Computed values

formula & space group & system & functional & remark & Bader charge of the Mn atom (defect charge +2) [e] & Bader charge of the Mn atom (defect charge +1) [e] \\
\hline
zinc-blende GaSb & No. 216 & Mn at an interstitial site (Mn$_{i}$) & r2SCAN+rVV10 & this charge state isn't settled & 0.88 & 0.69 \\